{"formula": "Au12Ag3Pt", "sg": "P4/mmm", "xc": "r²SCAN", "real part ε_1 of the complex permittivity for 633 nm light": -11, "imaginary permittivity ε″ at 633 nm": 6.6}
{"formula": "WZrSi", "sg": "Pnma", "xc": "r²SCAN", "real part ε_1 of the complex permittivity for 633 nm light": 5.5, "imaginary permittivity ε″ at 633 nm": 22}
{"formula": "NiGe4", "sg": "I4/mmm", "xc": "r²SCAN", "real part ε_1 of the complex permittivity for 633 nm light": -9.4, "imaginary permittivity ε″ at 633 nm": 29}
{"formula": "Ru", "sg": "Fmm2", "xc": "r²SCAN", "real part ε_1 of the complex permittivity for 633 nm light": -18, "imaginary permittivity ε″ at 633 nm": 66}
{"formula": "ThNi2Si2", "sg": "I4/mmm", "xc": "r²SCAN", "real part ε_1 of the complex permittivity for 633 nm light": 4.5, "imaginary permittivity ε″ at 633 nm": 17}
{"formula": "Mn2Fe", "sg": "I4/mmm", "xc": "r²SCAN", "real part ε_1 of the complex permittivity for 633 nm light": 0.34, "imaginary permittivity ε″ at 633 nm": 29}
{"formula": "CuNi2Mg", "sg": "I4/mmm", "xc": "r²SCAN", "real part ε_1 of the complex permittivity for 633 nm light": -6.3, "imaginary permittivity ε″ at 633 nm": 16}
{"formula": "Ir2LaB2", "sg": "Fddd", "xc": "r²SCAN", "real part ε_1 of the complex permittivity for 633 nm light": 9.9, "imaginary permittivity ε″ at 633 nm": 9.1}
{"formula": "Au3Sc5", "sg": "P63/mcm", "xc": "r²SCAN", "real part ε_1 of the complex permittivity for 633 nm light": -1.7, "imaginary permittivity ε″ at 633 nm": 17}
{"formula": "ZrAgZn11", "sg": "C2/m", "xc": "r²SCAN", "real part ε_1 of the complex permittivity for 633 nm light": 0.98, "imaginary permittivity ε″ at 633 nm": 25}
{"formula": "Pd9PtSn2", "sg": "P4/mmm", "xc": "r²SCAN", "real part ε_1 of the complex permittivity for 633 nm light": -9.4, "imaginary permittivity ε″ at 633 nm": 23}
{"formula": "Ta3CSe3", "sg": "R-3", "xc": "r2SCAN+rVV10", "real part ε_1 of the complex permittivity for 633 nm light": 8.3, "imaginary permittivity ε″ at 633 nm": 12}